Calculated properties

Calculations on ScSi(010) grown on Cs₂PtCl₆(111) with r2SCAN+rVV10 (remark: this method failed a lab check: work of separation) yield a work per unit area to separate the interface into two free surfaces of 1.32 J m-2.
Calculations on Pm-3n Cr3Si(110) on Pnma YF3(010) with r2SCAN+rVV10 (remark: this method failed a lab check: work of separation) yield a work per unit area to separate the interface into two free surfaces of 1.18 J m-2.
With r2SCAN+rVV10, we obtain for MgF₂(100) grown on monolayer MoS₂ (remark: this method missed its lab check) a film material's bulk k-value (static, out-of-plane) of 5.29 and a bulk high-frequency dielectric constant of the film material along the film normal of 1.96.
With DFT-r2SCAN, we obtain for Y₅Si₃/4H-SiC(0001) an interface energy of 1.47 J m-2.
Calculations on the Mo₃Re/a-SiO₂ interface with DFT-r2SCAN (remark: a learned potential made the glass) yield a gate electrode EWF of 4.029 eV and a separated-electrode WF of 3.974 eV.
With DFT-r2SCAN, we obtain for ScCu2Ga on SiGe(110) an interface energy of 0.33 J m-2.
Calculations on ThIr₅(10-10) grown on LaS(100) with r2SCAN+rVV10 yield a work per unit area to separate the interface into two free surfaces of 2.64 J m-2, a minimum atom–atom distance between film and substrate of 2.92 Å and an interfacial contact potential of 3.52 eV.
With DFT-r2SCAN, we obtain for YSi on ZnSe(001) an interface energy of -1.14 J m-2.
With r2SCAN with HSE06 band edges, we obtain for Ti₃Pt/ZnTe(001) (remark: this method failed its lab check) an n-type Schottky barrier height of 1.26 eV and a p-type Schottky barrier height of 0.70 eV.
Calculations on TiSe/GaAs(001) with r2SCAN with HSE06 band edges (remark: this method failed its lab check) yield an n-type Schottky barrier height of 0.79 eV and a p-type Schottky barrier height of 0.43 eV.
With r2SCAN with HSE06 band edges, we obtain for ErSb/Si(110) (remark: this method failed its lab check; 4f levels left out) an n-type Schottky barrier height of 0.62 eV and a p-type Schottky barrier height of 0.50 eV.
Calculations on the crystalline VN/a-HfO₂ interface with r2SCAN with HSE06 band edges (remark: a learned potential made the glass; doubtful) yield a p-type Schottky barrier height of 3.979 eV.
With r2SCAN+rVV10 with HSE06 band edges, we obtain for the SnO(001)/cubic CdS(100) heterojunction a VBO (SnO − CdS) of 1.01 eV and a CBO (SnO − CdS) of -0.86 eV.
Calculations on bilayer In₂S₅ with r2SCAN+rVV10 yield an out-of-plane interlayer stiffness of 83.4 GPa/nm, an interlayer sliding stiffness of 35.8 GPa/nm and a vdW gap between facing atomic planes of 2.554 Å.
With r2SCAN+rVV10 with HSE06 band edges, we obtain for the NbTe₂(20-1)/Sr₃SiO(100) interface (remark: this method failed a lab check: a barrier's change between two metals on one substrate) an n-type Schottky barrier height of 0.81 eV and a p-type Schottky barrier height of -0.12 eV.
Calculations on Nb(100) grown on ZnAs(100) with r2SCAN+rVV10 (remark: this method failed a lab check: work of separation) yield a work per unit area to separate the interface into two free surfaces of 3.28 J m-2.
With r2SCAN+rVV10, we obtain for PtSn(10-11) grown on YAg(110) a work per unit area to separate the interface into two free surfaces of 3.06 J m-2, a minimum atom–atom distance between film and substrate of 2.61 Å and an interfacial contact potential of 1.39 eV.
With r2SCAN+rVV10, we obtain for P4/mmm MnPt(101) on P42/mnm IrO2(101) a work per unit area to separate the interface into two free surfaces of 3.15 J m-2, a minimum atom–atom distance between film and substrate of 1.84 Å and an interfacial contact potential of -0.28 eV.
Calculations on B substituting for Ge or Si at the SiO₂/Si₀.₅Ge₀.₅(001) interface (1.62 × 10¹⁴ atoms per square centimeter) with DFT-r2SCAN (remark: energies inside the insulator are largely the cost of charging the slab; an idealized interface; this method failed its lab check) yield an energy at the Si site in bulk Si₀.₅Ge₀.₅ relative to the main interface site of 0.27 eV, an energy at the Ge site in bulk Si₀.₅Ge₀.₅ relative to the main interface site of 0.29 eV, an energy change on moving the dopant from the main interface site to the Ge site in the sixth atomic layer on the Si₀.₅Ge₀.₅ side of 0.29 eV, a solute energy measured from the principal interface site (substitutional for Si, third Si₀.₅Ge₀.₅ atomic plane) of 0.26 eV, an energy for Si-site substitution in the second Si₀.₅Ge₀.₅ atomic layer with respect to the main interfacial site of 0.07 eV and an energy for Ge-site substitution in the second Si₀.₅Ge₀.₅ atomic layer with respect to the main interfacial site of 0.00 eV.
Calculations on the AlP(100)/cubic ZnS(100) heterojunction, lattice match 2 with DFT-HSE06 yield a VBO (AlP − ZnS) of 0.32 eV.
Calculations on the Ti₅Si₄(100)/La₂O₂S(0001) interface with r2SCAN+rVV10 with HSE06 band edges (remark: this method failed a lab check: a barrier's change between two metals on one substrate) yield an n-type Schottky barrier height of 0.79 eV and a p-type Schottky barrier height of 3.30 eV.
Calculations on AlAs₀.₁₂₅Sb₀.₈₇₅/Al₀.₄₃₇₅Ga₀.₅₆₂₅Sb, pseudomorphic on GaSb(001) with HSE06 with spin–orbit coupling yield a CBO (Al₀.₄₃₇₅Ga₀.₅₆₂₅Sb − AlAs₀.₁₂₅Sb₀.₈₇₅) of -0.071 eV, a VBO (AlAs₀.₁₂₅Sb₀.₈₇₅ − Al₀.₄₃₇₅Ga₀.₅₆₂₅Sb) of -0.317 eV, a calculated E_g(AlAs₀.₁₂₅Sb₀.₈₇₅) of 1.508 eV and a calculated E_g(Al₀.₄₃₇₅Ga₀.₅₆₂₅Sb) of 1.120 eV.
With r2SCAN+rVV10, we obtain for Fm-3m ZrN(100) on P21/c HfO2(11-1) a minimum atom–atom distance between film and substrate of 2.10 Å and an interfacial dipole of -0.73 eV.
With r2SCAN+rVV10, we obtain for Sc₂O₃(100) grown on CaO₂(001) a work per unit area to separate the interface into two free surfaces of 1.28 J m-2, a minimum atom–atom distance between film and substrate of 2.07 Å and an interfacial dipole of -0.16 eV.